Relaxed structures from a DFT study of interstitial Ni at the P core of the perfect 60° dislocation in GaP (F-43m)

They can include metastable forms and reference structures, such as a clean host or a free molecule. Learned potentials proposed many of the starting structures, and made any amorphous part.

The defect in the dipole's cell (Ga288NiP288, charge -2), relaxed in r2SCAN:
577
Lattice="18.2202 -18.9769 -0.8794 21.7806 18.9769 0.4988 0 0 15.4207" pbc="T T T"
P 23.846 -0.397 -0.203
P 22.124 -3.558 0.006
Ga 17.622 -2.765 -0.009
Ga 24.342 -2.739 0.003
P 20.066 -6.719 0.148
Ga 22.285 -5.925 0.126
P 15.472 -3.605 0.072
P 19.823 -16.202 0.198
Ga 15.473 -15.421 0.233
Ga 22.1 -15.402 0.209
P 22.287 -13.031 0.223
Ga 24.564 -12.269 0.239
Ga 17.85 -12.249 0.243
P 17.899 -9.886 0.247
P 24.618 -9.874 0.216
Ga 20.116 -9.085 0.205
Ga 26.878 -9.073 0.246
P 26.881 -6.648 0.185
Ga 15.633 -5.952 0.205
Ga 29.132 -5.735 0.243
P 29.163 -3.279 0.152
P 15.636 -13.058 0.298
P 10.723 -0.66 0.346
Ga 13.516 -9.116 0.358
P 13.465 -6.784 0.361
Ga 11.208 -2.932 0.42
Ga 31.618 -2.6 0.432
P 11.322 -9.894 0.479
P 32.178 -0.27 0.55
Ga 9.104 -6.1 0.583
P 38.891 -0.417 0.623
Ga 34.5 0.419 0.6
P 6.887 -6.77 0.696
P 9.095 -3.804 0.691
Ga 4.989 -2.74 0.836
P 35.036 2.754 0.785
Ga 30.896 3.795 0.943
Ga 33.106 6.764 0.916
P 5.543 -0.423 1.028
Ga 7.894 0.322 1.04
Ga 1.158 0.428 1.011
P 30.886 6.1 1.022
P 8.483 2.653 1.109
Ga 28.669 9.889 1.13
P 28.726 3.049 1.189
Ga 10.919 3.324 1.23
P 10.883 5.774 1.213
Ga 26.489 6.842 1.246
P 13.132 9.085 1.231
P 26.455 9.164 1.245
P 24.336 5.959 1.334
Ga 13.129 6.66 1.284
P 19.878 9.081 1.335
Ga 15.389 9.879 1.301
Ga 22.095 9.887 1.315
P 15.452 12.269 1.297
P 22.15 12.25 1.334
Ga 17.721 13.038 1.344
Ga 24.364 13.076 1.303
P 15.649 2.726 1.432
Ga 24.47 3.602 1.398
P 17.701 5.915 1.368
Ga 19.92 6.713 1.37
P 17.918 15.405 1.394
P 24.541 15.432 1.371
Ga 20.199 16.216 1.41
P 13.9 -0.521 1.525
P 22.318 2.757 1.481
Ga 17.859 3.544 1.459
Ga 16.04 0.369 1.615
P 20.529 -0.418 1.695
P 27.154 -0.334 1.707
Ga 22.7 0.407 1.682
P 18.762 -3.57 1.94
Ga 20.951 -2.765 1.906
Ga 29.064 0.881 1.895
P 25.578 -3.506 1.975
Ga 14.363 -2.818 1.992
Ga 27.837 -2.639 2.017
Ga 18.755 -15.4 2.128
Ga 21.18 -12.237 2.149
P 21.237 -9.867 2.137
Ga 23.48 -9.081 2.133
P 16.743 -6.74 2.133
P 23.447 -6.701 2.071
Ga 18.934 -5.929 2.068
Ga 25.688 -5.888 2.091
P 16.514 -16.225 2.154
P 18.939 -13.036 2.166
Ga 14.581 -12.241 2.241
P 27.998 -9.913 2.198
Ga 16.801 -9.093 2.179
P 30.266 -6.608 2.202
P 14.606 -9.898 2.272
Ga 12.375 -6.039 2.315
Ga 32.556 -5.872 2.333
P 12.273 -3.722 2.316
Ga 10.22 -9.153 2.428
P 32.714 -3.486 2.366
Ga 35.056 -2.743 2.441
P 10.198 -6.843 2.481
P 35.551 -0.406 2.525
Ga 37.837 0.406 2.545
Ga 5.845 -5.96 2.648
Ga 31.354 0.673 2.582
P 5.936 -3.621 2.741
Ga 8.147 -2.955 2.67
Ga 34.075 3.633 2.738
P 34.162 5.968 2.825
P 2.222 -0.39 2.916
P 31.879 2.952 2.854
P 8.771 -0.692 3.001
Ga 4.512 0.421 2.95
P 5.006 2.762 2.994
Ga 7.361 3.489 3.031
Ga 29.8 6.828 2.981
P 29.771 9.143 3.034
Ga 27.661 3.772 3.15
P 7.462 5.884 3.053
P 27.6 6.088 3.15
Ga 9.751 6.632 3.118
Ga 12.01 9.935 3.137
P 12.177 2.611 3.197
P 14.306 5.887 3.236
P 16.522 9.077 3.236
P 23.186 9.096 3.24
Ga 25.378 9.923 3.189
P 25.412 12.266 3.219
Ga 12.626 0.24 3.317
P 25.579 2.808 3.333
Ga 14.416 3.496 3.306
P 21.043 5.924 3.306
Ga 16.547 6.695 3.279
Ga 23.236 6.738 3.264
Ga 18.762 9.868 3.259
P 18.828 12.239 3.267
Ga 21.067 13.045 3.268
P 21.268 15.408 3.323
Ga 23.512 16.249 3.31
P 19.018 2.75 3.411
Ga 21.206 3.561 3.396
P 17.211 -0.426 3.587
P 23.865 -0.409 3.649
Ga 19.385 0.395 3.589
Ga 26.006 0.481 3.604
P 15.481 -3.61 3.935
P 22.128 -3.559 3.863
Ga 17.629 -2.767 3.851
Ga 24.35 -2.752 3.867
P 19.846 -16.201 4.038
Ga 22.134 -15.404 4.043
P 20.066 -6.717 4.004
P 26.882 -6.644 4.045
Ga 22.286 -5.926 3.984
P 29.172 -3.288 4.021
Ga 15.477 -15.414 4.096
P 22.294 -13.031 4.073
Ga 24.568 -12.268 4.093
Ga 17.851 -12.244 4.101
P 17.899 -9.883 4.104
P 24.62 -9.872 4.071
Ga 20.115 -9.082 4.062
Ga 26.878 -9.065 4.108
Ga 15.636 -5.957 4.064
Ga 29.138 -5.745 4.103
P 10.668 -0.657 4.127
P 15.636 -13.051 4.159
Ga 13.519 -9.125 4.219
P 13.47 -6.797 4.226
P 11.322 -9.899 4.333
Ga 11.188 -2.926 4.252
Ga 31.635 -2.626 4.293
Ga 9.106 -6.132 4.441
P 38.908 -0.415 4.449
P 6.883 -6.785 4.549
P 32.259 -0.307 4.48
Ga 34.562 0.422 4.477
P 9.097 -3.842 4.553
Ga 4.983 -2.74 4.691
P 35.041 2.763 4.653
Ga 1.178 0.43 4.84
Ga 30.895 3.788 4.832
Ga 33.106 6.76 4.778
P 5.524 -0.421 4.884
Ga 7.87 0.311 4.896
P 30.886 6.093 4.887
P 8.488 2.642 4.963
Ga 28.667 9.874 4.987
P 28.735 3.011 5.068
Ga 10.917 3.324 5.083
P 10.882 5.779 5.068
Ga 13.128 6.663 5.14
Ga 26.508 6.794 5.106
P 13.133 9.087 5.086
P 26.461 9.127 5.097
P 15.454 12.267 5.144
P 17.698 5.914 5.222
P 24.342 5.945 5.189
Ga 19.916 6.713 5.225
P 19.874 9.08 5.19
Ga 15.391 9.877 5.152
Ga 22.09 9.887 5.171
P 22.146 12.251 5.189
Ga 17.724 13.038 5.193
Ga 24.358 13.08 5.154
P 17.925 15.406 5.238
P 24.535 15.435 5.225
P 15.631 2.728 5.272
P 22.337 2.752 5.335
Ga 17.848 3.543 5.307
Ga 24.495 3.59 5.268
Ga 20.207 16.218 5.256
P 13.867 -0.513 5.355
P 20.548 -0.418 5.549
Ga 16.017 0.37 5.457
Ga 22.725 0.403 5.547
P 27.176 -0.338 5.584
P 18.765 -3.57 5.799
P 25.583 -3.509 5.839
Ga 14.351 -2.811 5.838
Ga 20.956 -2.767 5.765
Ga 29.1 0.851 5.843
P 23.449 -6.702 5.928
Ga 18.935 -5.929 5.926
Ga 27.845 -2.645 5.889
P 16.534 -16.224 6.003
Ga 18.774 -15.399 5.972
P 18.946 -13.035 6.018
Ga 21.186 -12.239 6.001
P 21.24 -9.868 5.991
Ga 16.8 -9.093 6.038
Ga 23.482 -9.082 5.99
P 16.744 -6.741 5.993
Ga 25.69 -5.89 5.954
Ga 14.58 -12.238 6.105
P 14.603 -9.894 6.139
P 27.998 -9.913 6.055
P 30.267 -6.613 6.063
Ga 12.37 -6.032 6.167
Ga 32.562 -5.89 6.185
P 12.26 -3.711 6.157
P 32.733 -3.513 6.216
Ga 10.222 -9.17 6.287
P 10.203 -6.863 6.338
Ga 35.075 -2.752 6.292
P 35.627 -0.422 6.368
Ga 37.887 0.406 6.383
Ga 5.843 -5.965 6.497
Ga 8.145 -2.969 6.517
Ga 31.4 0.669 6.478
P 5.932 -3.625 6.593
Ga 34.075 3.636 6.61
P 31.88 2.954 6.74
P 34.161 5.971 6.69
P 8.768 -0.704 6.837
P 2.204 -0.388 6.768
Ga 4.489 0.422 6.799
P 5.006 2.76 6.848
Ga 29.797 6.817 6.849
Ga 7.362 3.487 6.883
P 7.463 5.882 6.907
P 29.77 9.133 6.891
P 12.181 2.614 7.043
P 27.61 6.042 7.019
Ga 9.752 6.633 6.977
Ga 12.01 9.932 6.995
Ga 25.374 9.926 7.025
Ga 27.699 3.711 7.089
P 14.307 5.889 7.091
Ga 16.547 6.697 7.135
Ga 23.236 6.733 7.116
P 16.52 9.079 7.092
P 23.185 9.093 7.091
Ga 18.76 9.87 7.115
P 18.824 12.241 7.121
P 25.409 12.266 7.064
Ga 21.063 13.047 7.123
Ga 12.622 0.243 7.167
P 25.591 2.788 7.202
Ga 14.42 3.498 7.158
Ga 21.208 3.559 7.242
P 21.041 5.923 7.156
P 21.261 15.411 7.177
Ga 23.504 16.25 7.163
P 19.019 2.75 7.253
P 17.202 -0.425 7.424
Ga 19.377 0.394 7.429
P 23.878 -0.408 7.513
Ga 26.037 0.46 7.508
P 22.129 -3.561 7.719
Ga 17.621 -2.766 7.703
Ga 24.35 -2.752 7.731
Ga 22.286 -5.928 7.841
P 15.469 -3.606 7.785
P 19.843 -16.202 7.892
Ga 15.49 -15.418 7.948
Ga 22.127 -15.404 7.895
P 22.294 -13.033 7.927
P 24.621 -9.877 7.927
Ga 20.117 -9.085 7.917
P 20.067 -6.719 7.86
P 26.884 -6.65 7.906
Ga 15.63 -5.953 7.918
P 29.182 -3.288 7.884
P 15.644 -13.056 8.013
Ga 24.57 -12.272 7.951
Ga 17.856 -12.247 7.955
P 17.901 -9.885 7.959
Ga 26.881 -9.074 7.972
Ga 29.139 -5.742 7.964
P 10.659 -0.654 7.971
Ga 13.509 -9.109 8.082
P 13.457 -6.773 8.092
Ga 11.189 -2.92 8.102
Ga 31.66 -2.648 8.139
P 11.318 -9.9 8.198
Ga 9.108 -6.144 8.289
P 32.389 -0.368 8.279
P 38.902 -0.415 8.314
Ga 34.642 0.407 8.312
P 6.882 -6.783 8.4
P 9.106 -3.858 8.392
Ga 4.974 -2.746 8.541
P 35.06 2.757 8.509
Ga 33.097 6.756 8.644
P 5.502 -0.423 8.731
Ga 7.84 0.314 8.71
Ga 1.163 0.43 8.696
Ga 30.857 3.766 8.723
P 8.499 2.632 8.808
P 30.879 6.08 8.753
Ga 28.664 9.878 8.838
Ga 10.934 3.33 8.932
P 10.883 5.778 8.925
Ga 26.49 6.827 8.933
P 13.132 9.087 8.945
P 26.452 9.151 8.935
P 28.738 2.914 9.019
P 24.338 5.942 9.037
Ga 13.131 6.662 8.997
P 19.875 9.082 9.044
Ga 15.39 9.877 9.011
Ga 22.092 9.887 9.023
P 15.452 12.265 9.005
P 22.144 12.251 9.043
Ga 24.358 13.074 9.007
P 15.653 2.733 9.116
Ga 24.489 3.581 9.126
P 17.701 5.917 9.077
Ga 19.919 6.714 9.078
Ga 17.722 13.036 9.051
P 17.924 15.403 9.099
P 24.528 15.431 9.077
Ga 20.204 16.219 9.113
P 13.885 -0.513 9.191
P 22.324 2.754 9.185
Ga 17.863 3.546 9.154
Ga 16.032 0.375 9.304
P 20.523 -0.421 9.393
Ga 22.694 0.401 9.387
P 27.205 -0.333 9.467
P 18.759 -3.571 9.65
Ga 20.949 -2.768 9.616
P 25.577 -3.514 9.697
Ga 14.349 -2.806 9.693
Ga 27.833 -2.623 9.737
Ga 18.773 -15.403 9.83
P 21.238 -9.873 9.846
Ga 23.48 -9.087 9.845
P 16.742 -6.739 9.845
P 23.446 -6.709 9.783
Ga 18.933 -5.931 9.779
Ga 25.683 -5.89 9.81
P 16.535 -16.228 9.862
P 18.945 -13.039 9.874
Ga 21.185 -12.243 9.856
P 28 -9.935 9.918
Ga 16.801 -9.092 9.891
P 30.264 -6.614 9.923
Ga 14.583 -12.24 9.955
P 14.607 -9.896 9.987
Ga 12.358 -5.986 10.036
Ga 32.557 -5.887 10.049
P 12.237 -3.652 10.043
Ga 10.223 -9.147 10.147
P 32.729 -3.51 10.086
Ga 29.106 0.791 10.137
P 10.2 -6.837 10.203
Ga 35.07 -2.751 10.151
P 35.623 -0.423 10.249
Ga 31.457 0.594 10.2
Ga 8.146 -2.997 10.345
Ga 37.881 0.402 10.257
Ga 5.841 -5.968 10.351
P 5.928 -3.63 10.442
Ga 34.071 3.63 10.464
P 34.168 5.966 10.543
P 8.707 -0.724 10.634
P 2.18 -0.391 10.624
Ga 4.449 0.43 10.634
P 31.895 2.912 10.585
P 4.996 2.758 10.699
Ga 7.364 3.47 10.72
Ga 29.785 6.842 10.695
P 29.772 9.157 10.745
P 7.461 5.87 10.763
P 12.249 2.634 10.863
Ga 27.653 3.834 10.865
P 14.313 5.895 10.947
P 27.574 6.139 10.857
Ga 9.758 6.595 10.856
P 16.522 9.082 10.95
P 23.184 9.094 10.945
Ga 12.005 9.926 10.857
Ga 25.375 9.921 10.882
P 25.407 12.263 10.919
Ga 12.664 0.283 10.989
P 25.593 2.785 11.047
Ga 14.46 3.513 11.002
P 21.042 5.923 11.011
Ga 16.551 6.703 10.992
Ga 23.237 6.735 10.966
Ga 18.762 9.871 10.971
P 18.823 12.241 10.979
Ga 21.062 13.046 10.979
P 21.256 15.41 11.036
Ga 23.499 16.244 11.018
P 19.012 2.751 11.112
Ga 21.202 3.558 11.097
P 17.198 -0.423 11.284
Ga 19.375 0.396 11.287
Ga 25.963 0.415 11.315
P 23.804 -0.414 11.355
P 15.472 -3.602 11.638
P 22.117 -3.567 11.572
Ga 17.623 -2.764 11.555
Ga 24.333 -2.748 11.576
P 20.063 -6.723 11.714
Ga 22.281 -5.931 11.694
P 29.178 -3.269 11.732
P 19.839 -16.204 11.752
Ga 15.485 -15.421 11.804
Ga 22.123 -15.408 11.753
P 22.291 -13.036 11.784
Ga 24.567 -12.278 11.804
Ga 17.854 -12.25 11.809
P 17.9 -9.888 11.812
P 24.621 -9.88 11.781
Ga 20.115 -9.088 11.771
Ga 26.88 -9.07 11.82
P 26.883 -6.646 11.758
Ga 15.634 -5.949 11.772
Ga 29.135 -5.724 11.818
P 10.63 -0.521 11.764
P 15.642 -13.059 11.866
Ga 13.516 -9.11 11.927
P 13.465 -6.777 11.931
P 11.324 -9.888 12.05
Ga 11.162 -2.833 12.004
Ga 31.66 -2.599 11.998
Ga 9.11 -6.103 12.157
P 38.898 -0.417 12.188
P 32.332 -0.313 12.17
Ga 34.589 0.402 12.184
P 6.888 -6.763 12.26
P 9.095 -3.805 12.265
Ga 4.957 -2.789 12.401
Ga 7.595 0.259 12.436
P 35.059 2.748 12.361
Ga 30.871 3.804 12.533
Ga 33.104 6.771 12.488
P 5.381 -0.455 12.596
Ga 1.164 0.428 12.57
P 30.886 6.11 12.59
Ga 29.062 0.844 12.723
P 8.319 2.574 12.706
Ga 28.668 9.895 12.696
Ga 10.962 3.11 12.792
P 28.684 3.133 12.797
P 10.87 5.662 12.785
Ga 26.486 6.844 12.806
P 13.124 9.061 12.8
P 26.454 9.167 12.805
Ga 24.482 3.59 12.948
P 17.701 5.915 12.933
P 24.336 5.952 12.893
Ga 13.099 6.621 12.853
Ga 19.919 6.712 12.933
P 19.875 9.08 12.9
Ga 15.381 9.868 12.868
Ga 22.092 9.884 12.88
P 22.141 12.246 12.9
P 15.448 12.26 12.866
Ga 17.718 13.035 12.91
Ga 24.354 13.064 12.865
P 24.513 15.418 12.936
P 15.639 2.733 12.986
P 22.321 2.757 13.042
Ga 17.854 3.543 13.018
P 17.917 15.403 12.961
Ga 20.199 16.216 12.975
P 13.859 -0.503 13.06
Ga 16.015 0.373 13.163
Ni 9.725 0.948 13.172
P 20.52 -0.419 13.259
P 27.135 -0.298 13.291
Ga 22.69 0.405 13.251
P 18.758 -3.571 13.505
P 25.575 -3.501 13.541
Ga 14.352 -2.801 13.545
Ga 20.947 -2.766 13.47
P 23.447 -6.705 13.636
Ga 18.933 -5.931 13.633
Ga 27.819 -2.58 13.569
P 16.53 -16.229 13.719
Ga 18.769 -15.403 13.69
P 18.943 -13.039 13.73
Ga 21.184 -12.243 13.713
P 21.238 -9.871 13.701
Ga 16.8 -9.096 13.745
Ga 23.48 -9.084 13.697
P 16.742 -6.742 13.699
Ga 25.684 -5.88 13.658
Ga 14.575 -12.246 13.805
P 14.604 -9.901 13.837
P 27.997 -9.936 13.76
P 30.264 -6.614 13.771
Ga 12.366 -6.012 13.872
Ga 32.554 -5.878 13.904
P 12.255 -3.686 13.87
P 32.715 -3.497 13.945
Ga 10.221 -9.147 13.998
Ga 35.056 -2.748 14.012
Ga 31.141 0.654 14.028
P 10.199 -6.837 14.055
P 35.589 -0.417 14.118
Ga 37.858 0.402 14.124
Ga 5.859 -5.94 14.213
Ga 8.176 -2.872 14.223
P 5.965 -3.594 14.306
Ga 34.045 3.617 14.297
P 31.856 2.907 14.408
P 34.157 5.957 14.389
P 2.188 -0.393 14.498
Ga 29.789 6.838 14.544
P 8.868 -0.593 14.561
Ga 4.462 0.429 14.562
P 4.951 2.76 14.583
Ga 7.288 3.474 14.624
P 7.45 5.871 14.622
P 29.771 9.154 14.6
Ga 27.631 3.815 14.722
P 27.58 6.127 14.729
Ga 9.752 6.594 14.669
Ga 12.004 9.926 14.701
Ga 25.38 9.939 14.747
P 12.231 2.588 14.805
P 14.309 5.885 14.803
Ga 16.547 6.697 14.845
Ga 23.237 6.74 14.822
P 16.521 9.078 14.805
P 23.19 9.1 14.802
Ga 18.761 9.869 14.826
P 18.824 12.239 14.836
P 25.421 12.281 14.78
Ga 21.063 13.044 14.837
Ga 12.667 0.232 14.925
P 25.564 2.819 14.903
Ga 14.445 3.498 14.889
P 21.043 5.926 14.869
P 21.257 15.408 14.895
Ga 23.501 16.242 14.884
P 19.012 2.752 14.972
Ga 21.202 3.562 14.953
P 17.195 -0.424 15.141
Ga 19.371 0.395 15.147
Ga 25.993 0.488 15.146
